Computed values

Within r²SCAN, NaPBr$_{6}$ (R3) is found to have a net spin moment of 0.00 Bohr magnetons per atom.
NiYbO$_{3}$ (P2$_{1}$/c) was studied in r²SCAN+U, where its enthalpy of formation equals -2.28 eV/atom.